DFT results

half-Heusler PtSnTh was studied in hybrid DFT (HSE06), where its assured density-of-states mass of the holes in HSE06 equals 0.75 mₑ.

Within hybrid DFT (HSE06), InGa3N4 [Cm] is found to have an assured density-of-states mass of the holes in HSE06 of 1.32 mₑ.

Within hybrid DFT (HSE06), Ga7InN8 [Cm, monoclinic] is found to have an assured density-of-states mass of the holes in HSE06 of 2.03 mₑ.